First-principles data

Ga3AlN4 (space group P-43m), (110) surface, ending in GaAlN2 over Ga2N2, from the bulk band edges by r²SCAN => EA 3.30 eV
Ba₂ScGaO₅ (space group Imma, #74), (121) facet, Sc₂O₃ termination above O, from the bulk band edges by r²SCAN => EA 1.86 eV
patronite vanadium tetrasulfide (space group C2/c, #15), (010) facet, S termination above 2 S, from the bulk band edges by HSE06 => EA 3.31 eV
Ni₃Mo₂O₈(TeO₃) (space group C2/m, #12), (110) facet, O termination above Ni, O (out of MoO₂), MoO (out of MoO₂), O and O, from the bulk band edges by HSE06 => EA 3.48 eV
bismuth titanate (space group Pc, #7), (010) facet, 2 O termination above 2 O and O, from the bulk band edges by r²SCAN => EA 3.91 eV
Ca3SiO (space group Imma), (110) surface, ending in half a plane of CaSi over Ca, from the bulk band edges by r²SCAN => EA 2.14 eV
Cd₂Mn₃O₈ (space group C2/m, #12), (110) facet, O termination above O and Cd, from the bulk band edges by HSE06 => EA 4.28 eV
AgAlTeSe (space group Cc, #9), (110) facet, Ag termination above Te, from the bulk band edges by r²SCAN+rVV10 => EA 3.79 eV
half-Heusler LiAlSi, (110) facet, LiAlSi termination above LiAlSi, from the bulk band edges by r²SCAN => EA 3.54 eV
Cd(H2PO3)2·H2O (space group P-1), (010) surface, ending in H over O, from the bulk band edges by r²SCAN+rVV10 => EA 2.07 eV
LiZn(SO4)F (space group Pnma), (101) surface, ending in O (out of SOF) over 2 O, ZnO, S2O (out of S2O2) and ZnO, from the bulk band edges by r²SCAN => EA 3.49 eV
SiO2 (space group C2/m), (001) surface, ending in half a plane of O over 2 Si, from the bulk band edges by HSE06 => EA 3.26 eV [observed: SiO2 (phase not stated): electron affinity = 0.9 eV]
Gd₄Zr₃O₁₂ (space group P1̄, #2), (111) facet, O termination above O and O, from the bulk band edges by r²SCAN => EA 1.95 eV
YAsTe (space group Pnma, #62), (001) facet, Y termination above Te, from the bulk band edges by HSE06 => EA 3.89 eV
CaV2O4 (space group C2221), (130) surface, ending in CaO over 2 O, from the bulk band edges by HSE06 => EA 1.19 eV
Te₂SO₇ (space group Pmn2₁, #31), (010) facet, O termination above S (out of SO₂), 2 O (out of SO₂), O and 2 Te, from the bulk band edges by r²SCAN+rVV10 => EA 5.17 eV